Simulation summary

r2SCANh gives VMnO3 [P-1, #2] a r2SCANh band gap of 1.59 eV and a r²SCANh direct–fundamental gap difference of 0.08 eV.